Computed values

Q: What does AM05 give for NbPdAl (I4mm)?
A: The ΔE_f is -0.58 eV atom⁻¹.

Q: What does HSE give for TlCu2NbS4 (Ama2)?
A: The ΔE_f is -0.75 eV atom⁻¹.

Q: What does r²SCAN give for BaSrWAlO6 (F-43m)?
A: The ΔE_f is -2.94 eV atom⁻¹.

Task: estimate the r²SCAN result for Mg2Sn3S5 (R-3m).
Answer: ΔE_f -0.86 eV atom⁻¹